Simulation summary

Formula; Symmetry; Theory; Volume, as a learned potential alone relaxes it [Å³ per atom]; Formation energy, as a learned potential alone relaxes it [eV per atom]; Energy above rivals, as a learned potential alone relaxes it [meV per atom]
KTi3Co2In6; P6/mmm, No. 191; a learned potential, which relaxed it where DFT didn't; 20.82; -0.149; 102
LiTlMnO3; P-1; the learned potential PET-OMATPES, at its own relaxed structure and not DFT's; 13.57; -1.686; 120
Mg2Ni3GaH2; P4/mmm, No. 123; a learned potential, which relaxed it where DFT didn't; 10.53; -0.273; 51
KNi3As2; C2/m, No. 12; the learned potential PET-OMATPES, at its own relaxed structure and not DFT's; 17.63; -0.379; 15
Rb4CuHgO4; Imma, No. 74; a learned potential, which relaxed it where DFT didn't; 25.68; -1.088; 104
RbPd2Te3; R-3m, No. 166; the learned potential PET-MAD, at its own relaxed structure and not DFT's; 31.18; -0.647; -11
RbPd4As2; Cmmm, No. 65; the learned potential PET-MAD, at its own relaxed structure and not DFT's; 21.00; -0.419; 22
BaSrF4; P21/c, No. 14; a learned potential, which relaxed it where DFT didn't; 15.97; -4.190; 42
KWON; R-3m, No. 166; the learned potential PET-MAD, at its own relaxed structure and not DFT's; 12.22; -1.168; 177
HoMgCu2Au2; C2221, No. 20; the learned potential PET-OMat, at its own relaxed structure and not DFT's; 17.72; -0.453; 81
KTlHg3Se4; C2/m; a learned potential, which relaxed it where DFT didn't; 28.02; -0.492; 21
ScVN2; R3m; a learned potential, which relaxed it where DFT didn't; 9.78; -1.493; 169
TiNbN2; R-3m, No. 166; a learned potential, which relaxed it where DFT didn't; 9.95; -1.460; 76
Zr3Mo2Ga3B; P63/mcm; a learned potential, which relaxed it where DFT didn't; 16.17; -0.578; 20
Eu2S3O12; R32; a learned potential, which relaxed it where DFT didn't; 17.81; -2.255; 52
NiRuP; P4/nmm, No. 129; the learned potential PET-OMATPES, at its own relaxed structure and not DFT's; 11.75; -0.487; 113
CsMn2Cd2P3; R3m, No. 160; a learned potential, which relaxed it where DFT didn't; 24.17; -0.327; 129
BaPdCl6; R-3; a learned potential, which relaxed it where DFT didn't; 23.78; -1.394; 32
VAsO4; I41md; the learned potential PET-OMATPES, at its own relaxed structure and not DFT's; 9.76; -1.875; 45
K2Au7As4; C2; the learned potential PET-MAD, at its own relaxed structure and not DFT's; 27.10; -0.221; 32
Na3Ni2Mn3O8; R-3; a learned potential, which relaxed it where DFT didn't; 9.96; -1.797; 60
BaTc2CAs2; P4/mmm, No. 123; the learned potential PET-MAD, at its own relaxed structure and not DFT's; 18.92; -0.433; 170
B7Se2; C2/m, No. 12; a learned potential, which relaxed it where DFT didn't; 11.38; -0.123; 17
Mn2O3; Pbcn, No. 60; a learned potential, which relaxed it where DFT didn't; 9.84; -1.977; 62